Computed values

DFT-r2SCAN gives ZnSiO3 in No. 155 (-0.5% (0001) biaxial strain) a conduction-band effective mass of 0.34 mₑ.

DFT-PBEsol predicts that Be2CuScTe4 in No. 121 (lattice parameters set to Be2CuGaTe4 values) has a conduction-band effective mass of 0.42 mₑ.

r2SCAN+D3(BJ) predicts that LuBiO4 in No. 14 has a conduction-band effective mass of 0.33 mₑ.

DFT-PBEsol gives InAlN2 in C2/m (remark: doubtful) a conduction-band effective mass of 0.19 mₑ.

AK13 gives NaGaCr2O8 in No. 12 a conduction-band effective mass of 2.85 mₑ.

DFT-r2SCAN gives Ag3AuCd2Ge2S4Se4 in No. 5 a conduction-band effective mass of 0.19 mₑ.

DFT-PBEsol predicts that Ba4Ti3O10 in No. 139 (lattice parameters set to Ba4Ge3O10 values) has a conduction-band effective mass of 0.61 mₑ.

LAK predicts that Mg2ZnO3 in P21/m has a conduction-band effective mass of 0.35 mₑ.

DFT-PBEsol gives ZnSe in R3m (+0.5% biaxial strain in the (0001) plane) a conduction-band effective mass of 0.09 mₑ. Experimentally, unstrained ZnSe (F-43m) has an electron mass of 0.16 m_e (298 K, density-of-states).

LDA (VWN) gives Ac2SiBr2 in No. 164 (remark: doubtful: the gap is so narrow that the bands may be inverted) a conduction-band effective mass of 0.25 mₑ.

PBEsol+D3 predicts that MgSnO2 in Pmmn has a conduction-band effective mass of 0.50 mₑ.

DFT-r2SCAN predicts that CuNiSbS3 in P212121 (-1% biaxial strain in the (001) plane) has a conduction-band effective mass of 0.57 mₑ.

rVV10 gives C6Br8O4 in No. 2 (at a pressure of 3 GPa) a conduction-band effective mass of 3.13 mₑ.

r2SCAN+rVV10 gives monoclinic AlNbO4 in C2/m (+1.6% uniaxial strain along [010]) (remark: doubtful) a conduction-band effective mass of 1.32 mₑ.

r2SCAN+D3(BJ) gives β-acetonitrile (C2H3N) (at a pressure of 2 GPa) a conduction-band effective mass of 1.02 mₑ.

r2SCAN+D3(BJ) gives Al2SeS in No. 8 a conduction-band effective mass of 0.48 mₑ.

MS2 gives SrAlGeH in No. 156 (+2% (10-10) biaxial strain) a conduction-band effective mass of 0.25 mₑ.

r2SCAN+D3(BJ) predicts that AsCl5 in No. 14 has a conduction-band effective mass of 1.20 mₑ.

DFT-HSE06 predicts that CaGe2S3 in No. 139 has a conduction-band effective mass of 0.16 mₑ.

r2SCAN+D3(BJ) predicts that AlSbSe in No. 11 has a conduction-band effective mass of 0.60 mₑ.

mBEEF gives Al2Sn2O7 in No. 15 a conduction-band effective mass of 0.38 mₑ.

DFT-PBEsol gives Cs2GeClBr5 in No. 107 a conduction-band effective mass of 0.39 mₑ.

rVV10 gives C5H6N2O4 in No. 2 (at a pressure of 1.5 GPa) (remark: doubtful) a conduction-band effective mass of 2.77 mₑ.

DFT-PBEsol predicts that RbLiMoO4 in No. 159 (+1% (0001) biaxial strain) (remark: doubtful) has a conduction-band effective mass of 4.55 mₑ.